First-principles data

Q: What does PBEsol give for MgHfCuZn [#216] (remark: doubtful)?
A: The near-Fermi-level density of states (DOS, window half-width ≈ 0.4 eV) is 0.370 states/eV per atom.

Q: What does LDA give for Ga_{Cd} in K2CdAsH [#11] (substitution level 1/8) (remark: doubtful: it includes the strain energy of another functional's geometry)?
A: The substitutional energy is 0.53 eV.

Task: estimate the HSE06 result for a sheet of SiAs.
Answer: calculated largest Eg near the Fermi energy 2.471 eV and calculated gap between the highest occupied and lowest unoccupied levels 2.471 eV

Task: estimate the SevenNet-0 (machine-learned potential) result for a (010) slab of Ti3C2N [#71] (6.4 Å slab).
Answer: E_surf 1.79 J/m2

Q: What does HSE06+D3(BJ) give for VSe2 (vanadium(IV) selenide) [#63]?
A: The magnetic moment is 0.33 μB/atom.

Task: estimate the HSE06 result for neutral N_{i} in ZrTiN [#12] (36-atom host supercell).
Answer: near-Fermi-level density of states (DOS, window half-width ≈ 0.4 eV) 0.407 states/eV per atom

Task: estimate the LDA result for a (110) slab of ZrNbMn2 [#123] (8.7 Å slab).
Answer: magnetic moment 0.42 μB/atom

Task: estimate the GAM result for BaPbTiSnO6 [#47].
Answer: θD from elastic constants 457.7 K

Q: What does PBEsol give for a (100) slab of BaMnRhP2 [#119] (3.9 Å slab)?
A: The mean nearest-neighbour distance is 2.435 angstrom, the slab thickness d between the centres of the outermost atoms is 4.590 angstrom and the shortest interatomic distance is 2.228 angstrom.

Q: What does MACE-MPA-0 (machine-learned potential) give for Co substituting for Nb (12-fold site) in Nb5Se4 [I4/m] (1 in 15)?
A: The substitutional energy is 1.29 eV.

Task: estimate the r²SCAN+D3(BJ) result for Hf6In2N [#225].
Answer: near-Fermi-level density of states (DOS, window half-width ≈ 0.4 eV) 0.755 states/eV per atom

Task: estimate the PBEsol result for a neutral O interstitial in Y2SbTe [R-3m] (28-atom cell, from the pure elements).
Answer: energy of formation -3.68 eV